First-principles data

Q: What does PBEsol+SOC give for the (100) face of BaTe4U in No. 12 (film 6.1 angstroms in thickness) (remark: doubtful)?
A: The magnetic moment is 0.32 μ_B/atom.

Task: estimate the DFT (r2SCAN) result for the (100) face of Fe4Pd2Pt3 in No. 12 (film 8.0 angstroms in thickness).
Answer: magnetic moment 1.69 μ_B/atom

Q: What does DFT (PBEsol) give for the (001) surface of SrMnZrN3 in P21/m (14.6 Å film)?
A: The magnetic moment is 0.21 μ_B/atom.

Task: estimate the PBEsol+SOC result for L12 FePd3 in Pm-3m.
Answer: magnetic moment 1.07 μ_B/atom
Experimentally, it has a saturation moment per atom of 1 μB (Cu3Au type, approximate value).

Task: estimate the hybrid DFT (HSE06) result for β-Si2U (remark: doubtful: the cells may be in different spin or electronic states, so their differences needn't come from the stated change).
Answer: magnetic moment 0.82 μ_B/atom

Task: estimate the r²SCAN+D3(BJ)-ATM result for the (100) face of Cl5Fr2MoO in No. 107 (film 10.9 angstroms in thickness).
Answer: magnetic moment 0.11 μ_B/atom

Task: estimate the DFT (PBEsol) result for BrCuO2 in No. 166.
Answer: magnetic moment 0.11 μ_B/atom

Q: What does HSE03 give for Ca2Ru3O8 in C2/m?
A: The magnetic moment is 0.31 μ_B/atom.